r2SCAN run on Cl substituting for Ni at the coincidence interface of NiAl(110) with Ru(0001), most stable site, one solute atom per 0.93 nm², matched at 8:15 surface cells, rotated by 30°, Ru strained by -0.2% and -2.2% (remark: an idealized interface, with no sites tried inside the Ru) finished: shortest Cl-Ru distance from the solute = 2.33 Å, shortest Cl-Al distance from the solute = 2.55 Å, shortest Cl-Ni distance from the solute = 2.57 Å, q_Bader of the Cl solute = -0.92 e, Voronoi volume of the Cl solute = 14.3 Å3